First-principles data

According to PBEsol+DMFT, the (101) surface plane of NiAu intermetallic in P4/nmm, #129 (10.4 Å thick film) has a largest lasting moment of a d shell in the paramagnet of 0.793 μB, a largest instantaneous moment of a d shell of 1.039 μB and a mass enhancement of the quasiparticles of 2.935.

According to PBEsol, the Pt_{Ag}[0] defect (site 1 of 2) in Pt3Ag4 intermetallic in R3, #146 (Ag-rich limit, 28-atom supercell) has a formation energy of -0.1 eV.

According to HSE06, the (010) surface plane of Ba2Au6AgZn intermetallic in C2/m, #12 (10.3 Å thick film) has a density of states within about 0.2 eV of the Fermi level of 0.334 states/eV per atom.

According to rev-vdW-DF2, TiPt3Ag2 intermetallic in P2/m, #10 has a density of states within about 0.4 eV of the Fermi level of 0.455 states/eV per atom.

According to r2SCAN, PdIn in Pm-3m has a density of states within about 0.4 eV of the Fermi level of 0.311 states/eV per atom.

At the r2SCAN level, the (010) surface plane of BeZnS2 (beryllium zinc sulfide) in Pmn2_1, #31 (14.5 Å thick film) shows a theoretical smallest direct gap of 3.447 eV.

According to r2SCAN, Ti2InGa intermetallic in P4/mmm, #123 has a lattice constant a of 2.900 Å, a lattice constant c of 8.172 Å, a density of 6.771 g/cm³, a mean distance to the nearest neighbour of 2.797 Å and a shortest distance between two atoms of 2.762 Å.

At the HSE06 level, the (001) surface plane of Au5Zn2 intermetallic in C2/c, #15 (3.7 Å thick film) (remark: doubtful: it includes the strain energy of another functional's geometry) shows a surface energy of 0.9 J/m2.

According to optB88-vdW, the Va_{Sr}[0] defect (site 1 of 2) in Sr8AuP5 (strontium gold phosphide) in I-4, #82 (supercell size: 28 atoms) has a net spin moment of the cell of 1.974 μB and a largest spin moment on one atom of 0.193 μB.

According to r2SCAN, the (110) surface of BaSiF6 in Fm-3m (12.1 Å film) has a surface energy of 0.5 J/m2.

According to r2SCAN, the (110) surface of AcSCl in F-43m (7.4 Å film) has an ionization potential of 4.9 eV.

At the optB88-vdW level, S substituting for O in Hf2Zr2C3O in R-3m (1 in 4) shows a density of states within about 0.4 eV of the Fermi level of 0.308 states/eV per atom.